* tungsten(IV) sulfide, 2D sheet, uniaxial strain of +3% parallel to the shortest primitive vector: GFN1-xTB (tight binding) DOS within ~0.2 eV of EF 0.309 states/eV per atom, strain energy per atom 6.173 meV/atom, uniaxial stress as force per unit width (positive for tension) 1.981 N/m
* orthorhombic FeMnPdNi (Pmmm, #47), -2% uniaxial deformation along [010]: PBE DOS within ~0.2 eV of EF 1.037 states/eV per atom, Fermi-surface average of vF 3.144 10⁵ m/s, degree of spin polarisation around EF -54.33 %, maximum local spin moment 3.463 Bohr magnetons, strain energy per atom 1.373 meV/atom, uniaxial stress σ (positive in tension) -1.613 GPa
* rhombohedral ordered Sn0.2Si0.3Ge0.5 (R3m, #160): PBE DOS within ~0.2 eV of EF 0.057 states/eV per atom
* orthorhombic TiGeSi (Fdd2, #43), +1% uniaxial deformation along [010]: PBEsol DOS within ~0.2 eV of EF 0.373 states/eV per atom, strain energy per atom 1.712 meV/atom, uniaxial stress σ (positive in tension) 3.549 GPa